We ran DFT-r2SCAN on V_O with 2 added H near the a-HfO2/a-Al2O3 interface (depth in a-Al2O3 = 0.1 Å, relative to interface 1) (remark: one site in one model; the passivant doesn't stay bonded at the defect; the defect moves or rebonds away from this site; its depth differs with its charge; this method missed its lab check) and found that its relaxed O-H bond length, charge +4 is 0.991 Å, its ωe of the O-H stretch, charge state +4 is 3215 1/cm, its anharmonic O-H stretch vibration wavenumber, q = +4 is 2891 1/cm, its harmonic O–D stretching frequency, charge state +4 is 2340 1/cm and its ν_anh(O-D), charge +4 is 2171 1/cm.

When Sn on Zn's site with added H near the interface of amorphous Al2O3 on ZnO(11-20) (2.3 Å into the ZnO from interface 1) is calculated with DFT-r2SCAN (remark: one site in one model; this method missed its lab check), the relaxed O-H bond length, charge +3 is 0.984 Å, the ωe of the O-H stretch, charge state +3 is 3380 1/cm, the anharmonic O-H stretch vibration wavenumber, q = +3 is 3101 1/cm, the harmonic O–D stretching frequency, charge state +3 is 2461 1/cm and the ν_anh(O-D), charge +3 is 2314 1/cm.

When C on O's site with added H near the interface of amorphous Al2O3 on amorphous InGa3Zn2O8 (1.0 Å into the amorphous InGa3Zn2O8 from interface 1) is calculated with DFT-r2SCAN (remark: one site in one model; the passivant doesn't stay bonded at the defect; its depth differs with its charge; this method missed its lab check), the relaxed O-H bond length, charge +7 is 0.975 Å, the ωe of the O-H stretch, charge state +7 is 3567 1/cm, the anharmonic O-H stretch vibration wavenumber, q = +7 is 3355 1/cm, the harmonic O–D stretching frequency, charge state +7 is 2597 1/cm and the ν_anh(O-D), charge +7 is 2484 1/cm.

We ran DFT-r2SCAN on the H-decorated V_O near the interface between Al2O3 and GaN(0001) (amorphous Al2O3 on GaN(000-1) (N face), interface no. 2, 1.1 Å from the interface into the Al2O3) (remark: one site in one model; the passivant doesn't stay bonded at the defect; the defect moves or rebonds away from this site; its depth differs with its charge; this method missed its lab check) and found that its relaxed O-H bond length, charge +3 is 0.995 Å, its ωe of the O-H stretch, charge state +3 is 3147 1/cm, its anharmonic O-H stretch vibration wavenumber, q = +3 is 2799 1/cm, its harmonic O–D stretching frequency, charge state +3 is 2291 1/cm and its ν_anh(O-D), charge +3 is 2110 1/cm.

When C on O's site with added H near the interface of amorphous SiO2 on amorphous InGaZnO4 (model 2) (3.4 Å into the amorphous InGaZnO4 from interface 2) is calculated with DFT-r2SCAN (remark: one site in one model; the passivant doesn't stay bonded at the defect; this method missed its lab check), the relaxed O-H bond length, charge +7 is 0.978 Å, the ωe of the O-H stretch, charge state +7 is 3466 1/cm, the anharmonic O-H stretch vibration wavenumber, q = +7 is 3207 1/cm, the harmonic O–D stretching frequency, charge state +7 is 2523 1/cm and the ν_anh(O-D), charge +7 is 2387 1/cm.

We ran DFT-r2SCAN on N_O with added H near the a-HfO2/a-InGa3Zn2O8 interface (depth in a-InGa3Zn2O8 = 0.6 Å, relative to interface 1) (remark: one site in one model; the passivant doesn't stay bonded at the defect; this method missed its lab check) and found that its relaxed O-H bond length, charge +6 is 0.968 Å, its ωe of the O-H stretch, charge state +6 is 3701 1/cm, its anharmonic O-H stretch vibration wavenumber, q = +6 is 3517 1/cm, its harmonic O–D stretching frequency, charge state +6 is 2695 1/cm and its ν_anh(O-D), charge +6 is 2597 1/cm.

We ran DFT-r2SCAN on an O dangling bond (backed by one Si) with added OH near the interface of SiO2 on Si(001) (model 2) (depth in a-SiO2 = 3.8 Å, relative to interface 2) (remark: one site in one model; this method missed its lab check) and found that its relaxed O-H bond length, charge 0 is 0.975 Å, its ωe of the O-H stretch, charge state 0 is 3557 1/cm, its anharmonic O-H stretch vibration wavenumber, q = 0 is 3334 1/cm, its harmonic O–D stretching frequency, charge state 0 is 2590 1/cm and its ν_anh(O-D), charge 0 is 2471 1/cm.

When an O dangling bond (backed by one Al and one H) with added H near the interface of amorphous Al2O3 on monolayer WSe2 (depth in a-Al2O3 = 0.8 Å, relative to interface 2) is calculated with r²SCAN+rVV10 (remark: one site in one model; this method missed its lab check), the relaxed O-H bond length, charge 0 is 0.973 Å, the ωe of the O-H stretch, charge state 0 is 3524 1/cm, the anharmonic O-H stretch vibration wavenumber, q = 0 is 3271 1/cm, the harmonic O–D stretching frequency, charge state 0 is 2566 1/cm and the ν_anh(O-D), charge 0 is 2432 1/cm.

When an O-vacancy defect with NH added, near the a-Al2O3/a-InGaZnO4 heterointerface (depth in a-InGaZnO4 = 1.5 Å, relative to interface 1) is calculated with DFT-r2SCAN (remark: one site in one model; the passivant doesn't stay bonded at the defect; this method missed its lab check), the relaxed O-H bond length, charge +6 is 0.970 Å, the ωe of the O-H stretch, charge state +6 is 3688 1/cm, the anharmonic O-H stretch vibration wavenumber, q = +6 is 3516 1/cm, the harmonic O–D stretching frequency, charge state +6 is 2685 1/cm and the ν_anh(O-D), charge +6 is 2593 1/cm.

We ran DFT-r2SCAN on an O vacancy with added H and F near the interface of monoclinic HfO2(001) on amorphous SiO2 (d = 0.7 Å from interface 1 into m-HfO2) (remark: one site in one model; this method missed its lab check) and found that its relaxed O-H bond length, charge +2 is 0.962 Å, its ωe of the O-H stretch, charge state +2 is 3810 1/cm, its anharmonic O-H stretch vibration wavenumber, q = +2 is 3643 1/cm, its harmonic O–D stretching frequency, charge state +2 is 2774 1/cm and its ν_anh(O-D), charge +2 is 2684 1/cm.

We ran DFT-r2SCAN on an O vacancy with added OH near the interface of Si4O5N2 on Si(001) (0.3 Å into the amorphous Si4O5N2 from interface 1) (remark: one site in one model; its depth differs with its charge; this method missed its lab check) and found that its relaxed O-H bond length, charge 0 is 0.965 Å, its ωe of the O-H stretch, charge state 0 is 3686 1/cm, its anharmonic O-H stretch vibration wavenumber, q = 0 is 3464 1/cm, its harmonic O–D stretching frequency, charge state 0 is 2683 1/cm and its ν_anh(O-D), charge 0 is 2566 1/cm.